Calculated properties

formula & system & functional & remark & result \\
\hline
amorphous HfO$_{2}$ film surface with an areal OH density of 6.7/nm² & reaction OH* + pyrrole → NC4H4* + H2O, 1.19 nm² cell, gas at 10 Pa & transition-state theory on ωB97M-V//r2SCAN+rVV10 & r2SCAN+rVV10 missed its lab check on sticking probabilities; an approximate top, which may be no true saddle; one patch of a glass that a learned potential made & log10 of the net rate per site in s⁻¹ at 150 °C, ignoring competing reactions -2.9; log10 of the net rate per site in s⁻¹ at 250 °C, ignoring competing reactions -1.6; log10 of the net rate per site in s⁻¹ at 350 °C, ignoring competing reactions -0.7; log10 of the net rate per site in s⁻¹ at 450 °C, ignoring competing reactions -0.1 \\
methylated a-SiO$_{2}$ representing SiOCH, with surface densities of 2.8 nm⁻² for Si-CH$_{3}$ and 1.4 nm⁻² for OH & reaction C-H* + RuO4 → C-(RuO4·H)* at a full inhibitor layer of (dimethylamino)trimethylsilane (bound by SiMe3(NMe2) + H* → SiC3H9* + C2H7N; 0.7 per nm²), 1.45 nm² cell, gas at 10 Pa & transition-state theory on ωB97M-V//r2SCAN+rVV10 & not checked against measurements; its electronic state is in doubt; one patch of a glass that a learned potential made; the product can fall back, so it assumes a further step that takes 1 s; the slab may have a lower form; with estimated vibrations & log10 of the net rate per site in s⁻¹ at 150 °C, ignoring competing reactions -8.7; log10 of the net rate per site in s⁻¹ at 250 °C, ignoring competing reactions -6.9; log10 of the net rate per site in s⁻¹ at 350 °C, ignoring competing reactions -5.7 \\
amorphous Al$_{2}$O$_{3}$ film surface with an areal OH density of 7.2/nm² & reaction C6H5S* + H* → PhSH at a full inhibitor layer of benzenethiol (bound by PhSH + OH* → C6H5S* + H2O; 2.7 per nm²), 1.11 nm² cell & transition-state theory on HSE06-D3(BJ)//r2SCAN+rVV10 & r2SCAN+rVV10 missed its lab check on layers' densities and losses; one patch of a glass that a learned potential made; other bonds change too; the loss may only thin the layer; the reference surface relaxed to a lower form; the slab has a lower form & log10 of the net rate per site in s⁻¹ at 150 °C, ignoring competing reactions 7.9; log10 of the net rate per site in s⁻¹ at 250 °C, ignoring competing reactions 9.7; log10 of the net rate per site in s⁻¹ at 350 °C, ignoring competing reactions 10.7; log10 of the net rate per site in s⁻¹ at 450 °C, ignoring competing reactions 11.2 \\
clean Ru(0001) & reaction Hf(NEtMe)4 → C12H31HfN4* + H* (by C-H scission; Hf(NEtMe)4 = tetrakis(ethylmethylamido)hafnium) at a full inhibitor layer of ethanol (bound by EtOH → C2H5O* + ½ H2; 5.7 per nm²), 1.57 nm² cell, gas at 10 Pa & transition-state theory on optB88-vdW//r2SCAN+rVV10 & not checked against measurements; a product has no bond to the surface, and might desorb; an unconfirmed saddle; assumes that the H is carried off; the inhibitors move aside, over an unknown barrier; with estimated vibrations & log10 of the net rate per site in s⁻¹ at 150 °C, ignoring competing reactions -15.9; log10 of the net rate per site in s⁻¹ at 250 °C, ignoring competing reactions -14.2; log10 of the net rate per site in s⁻¹ at 350 °C, ignoring competing reactions -13.0 \\
amorphous Si3N4 with 4.3 F and 4.3 NH per nm² & reaction F* + MoCl5 → Cl* + MoFCl4, 1.16 nm² cell, gas at 10 Pa & transition-state theory on r2SCAN+rVV10 & this method missed its lab check on sticking probabilities; a lower path may exist; its edge-sharing tetrahedra may be unusually reactive; one patch of a glass that a learned potential made; the slab has a lower form; with estimated vibrations & log10 of the net rate per site in s⁻¹ at 150 °C, ignoring competing reactions -7.0; log10 of the net rate per site in s⁻¹ at 250 °C, ignoring competing reactions -5.8; log10 of the net rate per site in s⁻¹ at 350 °C, ignoring competing reactions -5.0; log10 of the net rate per site in s⁻¹ at 450 °C, ignoring competing reactions -4.3 \\
clean W(110) & reaction Hf(OtBu)4 → Hf(OtBu)3* + OtBu* (Hf(OtBu)4 = tetrakis(tert-butoxo)hafnium) at a full inhibitor layer of pyridine (bound by pyridine → C5H4N* + ½ H2; 4.7 per nm²), 1.48 nm² cell, gas at 10 Pa & transition-state theory on rev-vdW-DF2//r2SCAN+rVV10 & not checked against measurements; a structure isn't fully relaxed; from a constrained structure, not a true saddle; the final products' energy is unknown; the inhibitors move aside, over an unknown barrier; with estimated vibrations & log10 of the net rate per site in s⁻¹ at 150 °C, ignoring competing reactions -61.8; log10 of the net rate per site in s⁻¹ at 250 °C, ignoring competing reactions -51.4; log10 of the net rate per site in s⁻¹ at 350 °C, ignoring competing reactions -44.3 \\
bare TiN(100) & reaction [C4H10O3P]* + Ru(chd)(CO)3 → [C4H10O3P]Ru(chd)(CO)2* + CO (Ru(chd)(CO)3 = tricarbonyl(1,3-cyclohexadiene)ruthenium) at a full inhibitor layer of butylphosphonic acid (bound by BuPO3H2 → PC4H10O3* + ½ H2; 5.6 per nm²), less one molecule per cell,, 1.78 nm² cell, gas at 10 Pa & transition-state theory on r2SCAN+rVV10 & not checked against measurements; from a constrained structure, not a true saddle; the final products' energy is unknown; with estimated vibrations & log10 of the net rate per site in s⁻¹ at 150 °C, ignoring competing reactions -48.2; log10 of the net rate per site in s⁻¹ at 250 °C, ignoring competing reactions -39.5; log10 of the net rate per site in s⁻¹ at 350 °C, ignoring competing reactions -33.6 \\
clean Cu(111) & reaction [C6H5S]* + HfCp(NMe2)3 → NMe2* + [C6H5S]Hf(C5H5)(NMe2)2 (HfCp(NMe2)3 = (cyclopentadienyl)tris(dimethylamido)hafnium) at a full inhibitor layer of benzenethiol (bound by PhSH → C6H5S* + ½ H2; 5.4 per nm²), 1.48 nm² cell, gas at 10 Pa & transition-state theory on r2SCAN+rVV10 & not checked against measurements; a surface atom is drawn up, over an unknown barrier; an inhibitor lifts off the surface, over an unknown barrier; from a constrained structure, not a true saddle; the product can fall back, so it assumes a further step that takes 1 s; with estimated vibrations & log10 of the net rate per site in s⁻¹ at 150 °C, ignoring competing reactions -28.6; log10 of the net rate per site in s⁻¹ at 250 °C, ignoring competing reactions -23.2; log10 of the net rate per site in s⁻¹ at 350 °C, ignoring competing reactions -19.1 \\